Formula & Space group & Theory & Electronic DOS at the Fermi energy [per eV per atom] \\
\hline
hexagonal Hf$_6$CoAl$_2$ & P$\bar{6}$2m, hexagonal & r²SCAN & 1.02 \\
CuAuSn3 & P-1 & r²SCAN & 0.41 \\
Ti4TaCo5 & P4/mmm & r²SCAN & 0.61 \\
orthorhombic Zr$_6$AlSe$_2$ & Pnnm, orthorhombic & r²SCAN & 0.63 \\
orthorhombic RhIrO$_4$ & Cmmm, orthorhombic & r²SCAN & 0.45 \\
Ti3NiPd3As4 & Pm & r²SCAN & 0.17 \\
cubic ScMnPdPt & F$\bar{4}$3m, cubic & r²SCAN & 0.51 \\
tetragonal Ta$_2$NbIn & P4/mmm, tetragonal & r²SCAN & 0.48 \\
tetragonal BaYTl$_2$ & P4/mmm, tetragonal & r²SCAN & 0.62 \\
rhombohedral Ba$_2$Pt$_6$SiB & R$\bar{3}$m, rhombohedral & r²SCAN & 0.33 \\
Ba4NbAs4 & P42/nmc & r2SCAN+rVV10 & 0.39 \\
monoclinic Ce$_5$AcN$_6$ & C2/m, monoclinic & r²SCAN & 0.90 \\